crystal, case, theory, remark, result
monoclinic β-Ga2O3 (C2/m) with 1.67% of the Ga atoms replaced by Mo (6.3×10²⁰ cm⁻³), "neutral dopant in a periodic supercell, site coordinated by 6 O, undoped r2SCAN lattice parameters, without SOC", LAK on r²SCAN geometries, not checked against measurements, theoretical mean energy of the lowest majority-spin impurity band in the gap (above the valence band edge) 2.19 eV; theoretical bottom of the lowest majority-spin impurity band in the gap (above the valence band edge) 2.19 eV; theoretical top of the lowest majority-spin impurity band in the gap (above the valence band edge) 2.19 eV; occupied fraction of the lowest majority-spin defect band in the energy gap 100 %; share on Mo of the lowest majority-spin impurity band in the gap 82 %; share on Mo's neighbors of the lowest majority-spin impurity band in the gap 9 %
4H-SiC (P63mc) with Al on 2.78% of the C sites (1.3×10²¹ cm⁻³), "periodic array of neutral dopants, site beside 4 Si (quasi-cubic), at the undoped r2SCAN lattice, site symmetry 3m, no spin-orbit coupling", LAK on r²SCAN geometries, "not checked against measurements; another form is close in energy, and other methods may prefer it", theoretical mean energy of the lowest majority-spin impurity band in the gap (above the valence band edge) 0.79 eV; theoretical bottom of the lowest majority-spin impurity band in the gap (above the valence band edge) 0.49 eV; theoretical top of the lowest majority-spin impurity band in the gap (above the valence band edge) 1.21 eV; occupied fraction of the lowest majority-spin defect band in the energy gap 100 %; share on Al of the lowest majority-spin impurity band in the gap 21 %; share on Al's neighbors of the lowest majority-spin impurity band in the gap 33 %